First-principles data

B4Hf3Ru in Pmmm | r2SCAN | theoretical band-gap energy 0.00 eV
BClH4K2 in P-4m2 | r2SCAN+rVV10 | theoretical band-gap energy 6.24 eV
AlGaO5Sn in C2/m | HSE06 | theoretical E_g (direct) 4.76 eV | ρ_calc 5.08 g/cm³ | energy above the convex hull of competing phases 48 meV/atom
BaNbSbO6 in Pc | r2SCAN | r2SCAN-calculated ε_inf 4.43